{"formula": "tetragonal Hf5Au3", "sg": "P4/mmm", "xc": "PBEsol", "density of states within about 0.2 eV of the Fermi level [states/eV per atom]": 0.719}
{"formula": "trigonal Cs2LiVI6", "sg": "P-3m1", "case": "+3% uniaxial strain along [0001]", "xc": "PBEsol", "density of states within about 0.2 eV of the Fermi level [states/eV per atom]": 0.677, "spin polarisation near the Fermi level [%]": 100, "largest spin moment on one atom [μB]": 1.871, "energy relative to the unstrained cell [meV/atom]": 2.276, "uniaxial stress, positive in tension [GPa]": 0.601}
{"formula": "tetragonal Ba2Mo2NO5", "sg": "P4/mmm", "xc": "LDA", "density of states within about 0.2 eV of the Fermi level [states/eV per atom]": 0.258}
{"formula": "Cu6InSn", "sg": "P-6m2", "case": "+1.5% biaxial strain in the (0001) plane", "xc": "optPBE-vdW", "density of states within about 0.2 eV of the Fermi level [states/eV per atom]": 0.317, "energy relative to the unstrained cell [meV/atom]": 2.523, "mean in-plane stress, positive in tension [GPa]": 1.847}